Simulation summary

TaNb2Co2Al7 (Cm, #8) by SevenNet-0 (machine-learned potential) (remark: without LO-TO splitting) -> highest zone-center phonon 373 cm⁻¹
Ag3BiO4 (P-43m, #215) by PBEsol (remark: without LO-TO splitting) -> highest zone-center phonon 469 cm⁻¹
ordered PbSnS0.5Se1.5 (P4mm, #99) by PET-OMAD-S (machine-learned potential) (remark: without LO-TO splitting) -> highest zone-center phonon 162 cm⁻¹
MgYCu2 (Fm-3m, #225) by PBEsol (remark: without LO-TO splitting) -> highest zone-center phonon 239 cm⁻¹
Mg5RhZn (P4/mmm) by HSE12s (remark: without LO-TO splitting) -> highest zone-center phonon 290 cm⁻¹
Pt3HgIn2 (P4/mmm, #123) by PBEsol (remark: without LO-TO splitting) -> highest zone-center phonon 163 cm⁻¹
Ge2ZrSnO6 (P4/mmm, #123) by PBEsol (remark: without LO-TO splitting) -> highest zone-center phonon 811 cm⁻¹
Cd3Y3RhCuZn (P-62c, #190) by MACE-MPA-0 (machine-learned potential) (remark: without LO-TO splitting) -> highest zone-center phonon 164 cm⁻¹
C24H22N2O4 (P-1) by r²SCAN+D3(BJ) (remark: without LO-TO splitting) -> highest zone-center phonon 3237 cm⁻¹
rocksalt TaC by r²SCAN (remark: without LO-TO splitting) -> highest zone-center phonon 534 cm⁻¹
CdH2F4 (Fddd, #70) by vdW-DF2 (remark: without LO-TO splitting) -> highest zone-center phonon 1438 cm⁻¹
ScTi2As (Cmcm, #63) by PBEsol (remark: without LO-TO splitting) -> highest zone-center phonon 295 cm⁻¹
BaCa2Zn2MgCd (R3m, #160) by PET-OMAD-S (machine-learned potential) (remark: without LO-TO splitting) -> highest zone-center phonon 226 cm⁻¹
ordered Ga0.625Al0.375Sb0.75As0.25 (Cm, #8) by PET-OMat-S (machine-learned potential) (remark: without LO-TO splitting) -> highest zone-center phonon 325 cm⁻¹
C10H4F3NO2S (P21/c), at 6 GPa by rVV10 (remark: without LO-TO splitting) -> highest zone-center phonon 3274 cm⁻¹
YBi (Pm-3m, #221) by PBEsol (remark: without LO-TO splitting) -> highest zone-center phonon 99 cm⁻¹